Simulation summary

## PtCo3GeSi3 [No. 6]
DFT-PBEsol results
remark: doubtful
density of states N(E) averaged over approximately E_F ± 0.2 eV: 0.339 states/eV per atom

## HfSe2 (hafnium diselenide) [No. 122]
DFT-PBE results
K_0: 7 GPa

## SnSi3O8 [No. 42]
rigid-ion Morse (force field) results
lowest zone-center optical phonon frequency (negative if imaginary): -55.46 1/cm

## half-Heusler HfNiSi
DFT-HSE06 results
theoretical energy gap: 0.85 eV

## IrNi3GeSi3 [No. 6]
DFT-r2SCAN results
density of states N(E) averaged over approximately E_F ± 0.2 eV: 0.258 states/eV per atom

## Heusler Co2MnGa [Fm-3m], -0.75% uniaxial strain along [110]
MACE-MPA-0 (machine-learned potential) results
average volume per atom: 11.8 Å³/atom

## SnCSi2O8 [C2]
DFT-PBE results
average distance from the Sn site to its 4 nearest neighbors: 1.974 Å

## Li2CoNiO4 [No. 74], Imma starting geometry no. 1
DFT-r2SCAN results
total magnetic moment per atom: 0.12 Bohr magnetons per atom